Simulation summary

| formula | space group | case | method | remark | electron effective mass [m_e] |
|---|---|---|---|---|---|
| beta-oxygen (O) | - | under biaxial strain of +1% in the (0001) plane | rVV10 | - | 3.05 |
| InScN2 | P-3m1 | on the lattice of GaScN2 | DFT-HSE06 | - | 0.27 |
| Hf3O8Ti | R-3m | external pressure of 8 GPa | DFT-r2SCAN | - | 2.59 |
| Ba2BiSb3Se8 | Cm | - | MS-PBEl | - | 0.20 |
| SrZrO3 | Cmcm | +3.6% shear strain between [100] and [001] | DFT-PBEsol | - | 0.61 |
| BeHg2MgTe4 | P3m1 | - | PBEsol+D3(BJ) | doubtful: the gap is so narrow that the bands may be inverted | 0.04 |
| H3LiNa2O3W | R3 | - | DFT-PBEsol | - | 3.21 |
| C27H22N2O | P-1 | - | HSE06+D3(BJ) | - | 2.53 |
| Ag2CaCs2MgS4 | C222 | - | DFT-PBEsol | - | 0.54 |
| AlLa2O6Sc | C2/m | - | SCAN | - | 0.87 |
| Mg3V2O8 | Cmce | - | DFT-PBEsol | doubtful | 4.61 |
| FeLa2LiO6 | R-3 | - | LDA+U | not the ground state | 1.39 |
| Al2As2In3P3 | R3m | under biaxial strain of -3.6% in the (0001) plane | DFT-PBEsol | - | 0.07 |
| Mg2Cd2ZnS5 | R3m | - | SCAN+rVV10 | - | 0.28 |
| C16H11ClO | P1 | - | rVV10 | doubtful | 6.22 |
| sodium cyanamide (Na2CN2) | C2/m | biaxially strained by +2% in the (001) plane, cell otherwise fixed | TASK | - | 0.66 |
| Br4CaNa2 | I4/mmm | - | DFT-r2SCAN | - | 0.42 |
| Ga3InS4 | R3m | - | r²SCAN+D3(BJ) | - | 0.21 |
| carbon diselenide (CSe2) | R-3m | - | GLLB-SC | doubtful | 1.89 |
| Ag2S4SnZn | I222 | - | DFT-PBEsol | - | 0.38 |
| CO2 | Pbcn | - | DFT-r2SCAN | - | 0.72 |
| O8TiZr3 | P-43m | external pressure of 7.5 GPa | TM | - | 2.72 |
| BaBiSbO6 | P312 | - | DFT-HSE06 | - | 0.48 |
| C10H8Br2I2N2Pd | P-1 | - | r²SCAN+rVV10 | doubtful | 3.10 |